Computed values

Task: estimate the r2SCAN+rVV10 result for LiNdSb2 (P4/nmm).
Answer: ρ_calc 6.45 g/cm^3, energy relative to competing phases -24 meV per atom and DOS at the Fermi level 0.25 per eV per atom

Q: What does DFT (PBE) give for intermetallic BaIr3Zn2 (P6/mmm)?
A: The ρ_calc is 12.63 g/cm^3, the energy relative to competing phases is -43 meV per atom, the cohesive energy of the solid is 4.53 eV atom⁻¹ and the DOS at the Fermi level is 1.21 per eV per atom.

Task: estimate the DFT (r2SCAN) result for Pt2B (P63/mmc).
Answer: ρ_calc 17.36 g/cm^3, cohesive energy of the solid 6.04 eV atom⁻¹ and DOS at the Fermi level 0.604 per eV per atom

Task: estimate the DFT (PBE) result for molybdenum technetium silicide (MoTc2Si) (Fm-3m).
Answer: ρ_calc 9.40 g/cm^3, energy relative to competing phases 23 meV per atom, cohesive energy of the solid 6.43 eV atom⁻¹ and DOS at the Fermi level 0.53 per eV per atom

Task: estimate the DFT (r2SCAN) result for AsBa3Br3 (P2/m).
Answer: ρ_calc 4.13 g/cm^3, energy relative to competing phases 25 meV per atom and cohesive energy of the solid 4.00 eV atom⁻¹

Q: What does r2SCAN+rVV10 give for FeOCl-type titanium nitride iodide?
A: The ρ_calc is 5.02 g/cm^3 and the cohesive energy of the solid is 5.11 eV atom⁻¹.

Task: estimate the rev-vdW-DF2 result for Na3HS (Pm-3m).
Answer: ρ_calc 2.00 g/cm^3 and energy relative to competing phases 56 meV per atom

Q: What does r2SCAN+rVV10 give for LiSrBi2Br (Cmcm)?
A: The ρ_calc is 6.59 g/cm^3, the energy relative to competing phases is 99 meV per atom, the cohesive energy of the solid is 3.06 eV atom⁻¹ and the DOS at the Fermi level is 0.28 per eV per atom.

Q: What does DFT (r2SCAN) give for CrP (chromium monophosphide) (Pnma)?
A: The ρ_calc is 4.95 g/cm^3, the energy relative to competing phases is -108 meV per atom, the cohesive energy of the solid is 4.01 eV atom⁻¹ and the DOS at the Fermi level is 0.21 per eV per atom.
In the lab, it shows a density of 5.484 g/cm³ (X-ray).

Task: estimate the r2SCAN+rVV10 result for PoTh (P-6m2).
Answer: ρ_calc 10.97 g/cm^3, energy relative to competing phases 52 meV per atom, cohesive energy of the solid 5.28 eV atom⁻¹ and DOS at the Fermi level 0.26 per eV per atom

Q: What does DFT (r2SCAN) give for lithium gadolinium iridium hydride (LiGdIrH6) (F-43m)?
A: The ρ_calc is 7.08 g/cm^3, the energy relative to competing phases is 29 meV per atom, the cohesive energy of the solid is 3.52 eV atom⁻¹ and the DOS at the Fermi level is 0.20 per eV per atom.

Task: estimate the DFT (r2SCAN) result for intermetallic Pd3Be2 (I4/mmm).
Answer: ρ_calc 9.44 g/cm^3, energy relative to competing phases -7 meV per atom, cohesive energy of the solid 4.53 eV atom⁻¹ and DOS at the Fermi level 0.25 per eV per atom

Task: estimate the DFT (r2SCAN) result for LiAsO2 (lithium metaarsenite) (P21).
Answer: ρ_calc 3.37 g/cm^3, energy relative to competing phases 95 meV per atom and cohesive energy of the solid 4.18 eV atom⁻¹

Task: estimate the r2SCAN+rVV10 result for orthorhombic lanthanum borate.
Answer: ρ_calc 5.37 g/cm^3, energy relative to competing phases -74 meV per atom and cohesive energy of the solid 7.21 eV atom⁻¹
When LaBO3 (high-temperature monoclinic, P21/m) is measured, the density is 5.06 g/cm³ (directly measured density).

Task: estimate the DFT (r2SCAN) result for BaCuSbTe3 (Pmn21).
Answer: ρ_calc 5.64 g/cm^3, energy relative to competing phases 12 meV per atom and cohesive energy of the solid 3.32 eV atom⁻¹

Task: estimate the DFT (r2SCAN) result for intermetallic Ca2Pt2Al (Immm).
Answer: ρ_calc 7.78 g/cm^3, energy relative to competing phases 18 meV per atom, cohesive energy of the solid 4.89 eV atom⁻¹ and DOS at the Fermi level 0.38 per eV per atom

Task: estimate the r2SCAN+rVV10 result for MgCl2 (magnesium dichloride) (Pnnm).
Answer: ρ_calc 2.48 g/cm^3, energy relative to competing phases 18 meV per atom and cohesive energy of the solid 3.69 eV atom⁻¹
When MgCl2 (R-3m) is measured, the cohesive energy is 1032.4 kJ/mol (enthalpy of atomisation at 298 K). When MgCl2 (rhombohedral, R-3m) is measured, the density is 2.32 g/cm³.

Task: estimate the DFT (r2SCAN) result for hafnium zirconium zinc nitride (HfZrZnN) (Cmcm).
Answer: ρ_calc 9.47 g/cm^3, energy relative to competing phases 69 meV per atom, cohesive energy of the solid 5.68 eV atom⁻¹ and DOS at the Fermi level 0.41 per eV per atom

Task: estimate the DFT (r2SCAN) result for rubidium copper tantalum sulfide (RbCu2TaS4) (Pbcm).
Answer: ρ_calc 4.42 g/cm^3, energy relative to competing phases -15 meV per atom and cohesive energy of the solid 4.57 eV atom⁻¹

Task: estimate the DFT (r2SCAN) result for PbZr(AsO4)2 (C2/m).
Answer: ρ_calc 5.25 g/cm^3, energy relative to competing phases 12 meV per atom and cohesive energy of the solid 5.06 eV atom⁻¹

Task: estimate the r2SCAN+rVV10 result for BaAl2TeBr6 (P1).
Answer: ρ_calc 3.81 g/cm^3 and cohesive energy of the solid 3.61 eV atom⁻¹

Task: estimate the r2SCAN+rVV10 result for AcBO3 (R3m).
Answer: ρ_calc 7.32 g/cm^3, energy relative to competing phases 62 meV per atom and cohesive energy of the solid 7.09 eV atom⁻¹

Task: estimate the r2SCAN+rVV10 result for Li12(PO2S2)(PO4)3 (Cm).
Answer: ρ_calc 2.43 g/cm^3, energy relative to competing phases 47 meV per atom and cohesive energy of the solid 4.87 eV atom⁻¹

Q: What does DFT (r2SCAN) give for NaNbSeS (P3m1)?
A: The ρ_calc is 4.90 g/cm^3, the energy relative to competing phases is 31 meV per atom and the cohesive energy of the solid is 4.53 eV atom⁻¹.

Task: estimate the DFT (r2SCAN) result for γ-BBe2FO3.
Answer: ρ_calc 2.24 g/cm^3, energy relative to competing phases -61 meV per atom and cohesive energy of the solid 6.32 eV atom⁻¹

Q: What does DFT (r2SCAN) give for intermetallic CaNiAu2 (Cmcm)?
A: The ρ_calc is 11.06 g/cm^3, the energy relative to competing phases is 132 meV per atom, the cohesive energy of the solid is 3.84 eV atom⁻¹ and the DOS at the Fermi level is 0.50 per eV per atom.

Q: What does DFT (r2SCAN) give for intermetallic Mg5Ga3 (P63/mcm)?
A: The ρ_calc is 3.44 g/cm^3, the energy relative to competing phases is 30 meV per atom, the cohesive energy of the solid is 2.26 eV atom⁻¹ and the DOS at the Fermi level is 0.42 per eV per atom.

Q: What does DFT (r2SCAN) give for Pt3ZnGa2 (P6/mmm)?
A: The ρ_calc is 12.52 g/cm^3, the energy relative to competing phases is 95 meV per atom, the cohesive energy of the solid is 4.62 eV atom⁻¹ and the DOS at the Fermi level is 0.30 per eV per atom.

Q: What does DFT (PBEsol) give for titanium cadmium nitride (Ti3CdN) (Pm-3m)?
A: The ρ_calc is 6.34 g/cm^3 and the DOS at the Fermi level is 0.92 per eV per atom.

Task: estimate the DFT (r2SCAN) result for LiSc2Ir (P4/mmm).
Answer: ρ_calc 6.90 g/cm^3, cohesive energy of the solid 4.75 eV atom⁻¹ and DOS at the Fermi level 0.636 per eV per atom

Task: estimate the DFT (r2SCAN) result for intermetallic Ti4Cu3 (P6/mmm).
Answer: ρ_calc 6.28 g/cm^3, energy relative to competing phases 69 meV per atom, cohesive energy of the solid 4.41 eV atom⁻¹ and DOS at the Fermi level 1.35 per eV per atom

Task: estimate the DFT (r2SCAN) result for lithium vanadium sulfide (Li3VS4) (P-43m).
Answer: ρ_calc 1.59 g/cm^3, energy relative to competing phases -6 meV per atom and cohesive energy of the solid 3.91 eV atom⁻¹